Simulation summary

[r2SCAN on r2SCAN+rVV10 geometries] 2H-WS2 (P63/mmc) with V on 12.5% of the W sites (2.3×10²¹ cm⁻³), bulk layered crystal, periodic array of neutral dopants, at the undoped r2SCAN+rVV10 lattice (remark: not checked against measurements): spin–orbit coupling (SOC) contribution to the depth of EF below the valence band top for the pure host with rigid bands at the same hole density = -0.058 eV
[DFT (r2SCAN)] SiGe (F-43m) at a substitutional Bi doping level of 7.3×10²⁰ cm⁻³ (Si-site dopant fraction x = 3.12%), ordered alloy host at its undoped r2SCAN lattice constants, with a periodic neutral impurity array (remark: not checked against measurements): spin-orbit correction to the Fermi energy measured from the conduction band minimum of the undoped host with rigid bands at the same electron density = 0.000 eV
[DFT (r2SCAN)] ZnO (hexagonal, P63mc) with 2.78% Nb occupancy on the Zn site (1.2×10²¹ cm⁻³), periodic array of neutral dopants, at the undoped r2SCAN lattice, site symmetry m (remark: not checked against measurements; another form is close in energy, and other methods may prefer it; dopant states pin the Fermi level, so the carrier count is an estimate): spin-orbit correction to the Fermi energy measured from the conduction band minimum of the undoped host with rigid bands at the same electron density = 0.000 eV
[DFT (r2SCAN)] tantalum-doped SnO2 (P42/mnm) with [Ta_Sn] = 8.6×10²⁰ cm⁻³ (3.12% of that sublattice), neutral dopants in a periodic supercell, undoped r2SCAN lattice parameters (remark: not checked against measurements): spin-orbit correction to the Fermi energy measured from the conduction band minimum of the undoped host with rigid bands at the same electron density = -0.001 eV
[r2SCAN on r2SCAN+rVV10 geometries] 2H-MoSe2 (P63/mmc) doped on the Mo site to Ta/(Ta + Mo) = 12.5% (2.0×10²¹ cm⁻³), bulk layered phase, periodic dopants (q = 0), cell fixed to the undoped r2SCAN+rVV10 lattice (remark: not checked against measurements): spin–orbit coupling (SOC) contribution to the depth of EF below the valence band top for the pure host with rigid bands at the same hole density = -0.015 eV
[DFT (r2SCAN)] SnO2 (P42/mnm) with As on 4.17% of the Sn sites (1.1×10²¹ cm⁻³), periodic array of neutral dopants, at the undoped r2SCAN lattice (remark: not checked against measurements): spin-orbit correction to the Fermi energy measured from the conduction band minimum of the undoped host with rigid bands at the same electron density = -0.001 eV
[DFT (r2SCAN)] β-Ga2O3 (space group C2/m) doped with 3.2×10²¹ cm⁻³ Sn (8.33% substitution on the Ga sublattice), periodic array of neutral dopants, site beside 6 O, at the undoped r2SCAN lattice, site symmetry m (remark: not checked against measurements): spin-orbit correction to the Fermi energy measured from the conduction band minimum of the undoped host with rigid bands at the same electron density = 0.000 eV
[DFT (r2SCAN)] Si:As (Fd-3m, [As] = 9.2×10²⁰ cm⁻³, 1.85% of Si sites), neutral dopants in a periodic supercell, undoped r2SCAN lattice parameters (remark: not checked against measurements): spin-orbit correction to the Fermi energy measured from the conduction band minimum of the undoped host with rigid bands at the same electron density = 0.000 eV
[DFT (r2SCAN)] monoclinic β-Ga2O3 (C2/m) with 2.5% of the Ga atoms replaced by W (9.5×10²⁰ cm⁻³), periodic array of neutral dopants, site beside 6 O, at the undoped r2SCAN lattice (remark: not checked against measurements; dopant states pin the Fermi level, so the carrier count is an estimate): spin-orbit correction to the Fermi energy measured from the conduction band minimum of the undoped host with rigid bands at the same electron density = 0.000 eV
[DFT (r2SCAN)] InAs (F-43m) at a substitutional Si doping level of 2.8×10²⁰ cm⁻³ (As-site dopant fraction x = 1.56%), host at its undoped r2SCAN+rVV10 lattice constants, with regularly spaced neutral dopants (remark: not checked against measurements): spin–orbit coupling (SOC) contribution to the depth of EF below the valence band top for the pure host with rigid bands at the same hole density = 0.083 eV
[DFT (r2SCAN)] SiGe (F-43m) with In on 0.926% of the Si sites (2.2×10²⁰ cm⁻³), ordered alloy, periodic array of neutral dopants, at the undoped r2SCAN lattice (remark: not checked against measurements): spin–orbit coupling (SOC) contribution to the depth of EF below the valence band top for the pure host with rigid bands at the same hole density = 0.051 eV
[DFT (r2SCAN)] crystalline silicon (Fd-3m) doped to 1.5×10²¹ cm⁻³ with substitutional antimony (3.12 atomic percent), neutral dopants in a periodic supercell, undoped r2SCAN lattice parameters (remark: not checked against measurements): spin-orbit correction to the Fermi energy measured from the conduction band minimum of the undoped host with rigid bands at the same electron density = 0.000 eV
[DFT (r2SCAN)] Si (Fd-3m) with Bi on 0.463% of the Si sites (2.3×10²⁰ cm⁻³), periodic array of neutral dopants, at the undoped r2SCAN lattice (remark: not checked against measurements): spin-orbit correction to the Fermi energy measured from the conduction band minimum of the undoped host with rigid bands at the same electron density = 0.000 eV
[DFT (r2SCAN)] monoclinic β-Ga2O3 (C2/m) with 2.5% of the Ga atoms replaced by Ce (9.5×10²⁰ cm⁻³), periodic array of neutral dopants, site beside 6 O, at the undoped r2SCAN lattice (remark: not checked against measurements; dopant states pin the Fermi level, so the carrier count is an estimate): spin-orbit correction to the Fermi energy measured from the conduction band minimum of the undoped host with rigid bands at the same electron density = 0.000 eV
[DFT (r2SCAN)] β-Ga2O3 (space group C2/m) doped with 3.2×10²¹ cm⁻³ Br (5.56% substitution on the O sublattice), periodic array of neutral dopants, site beside 3 Ga (1 of them tetrahedral), at the undoped r2SCAN lattice (remark: not checked against measurements; forms that distort the whole host were lower): spin-orbit correction to the Fermi energy measured from the conduction band minimum of the undoped host with rigid bands at the same electron density = 0.000 eV
[DFT (r2SCAN)] ZnO (P63mc) with La on 2.78% of the Zn sites (1.2×10²¹ cm⁻³), periodic array of neutral dopants, at the undoped r2SCAN lattice (remark: not checked against measurements): spin-orbit correction to the Fermi energy measured from the conduction band minimum of the undoped host with rigid bands at the same electron density = 0.001 eV